Calculated properties

GGA-PBEsol run on cobalt (P6_3/mmc), unsupported Ø 0.46 nm nanowire with [2-1-10] axial orientation, made, 4 atoms per period finished: share of the bulk's bonds lost in the ideal cut (bonds of up to 2.92 Å) = 46 %, share of undercoordinated atoms in the ideal cut = 100 %
r2SCAN on r2SCAN+rVV10 geometries run on bare (111)-oriented iridium surface, surface Ir atom (bonded to 9 Ir, and to Se of the adsorbate; 0.1 Å above the adsorbate-free surface's top heavy atom; one of 2 alike) beside reacted H2Se (split into Se (on Ir) and 2 × H (on Ir)), at a coverage of 0.98/nm² (remark: other products may be lower) finished: Bader charge of Ir (ground state) = -0.04 e, Bader charge of Ir (with the core hole, counting its charge) = -0.19 e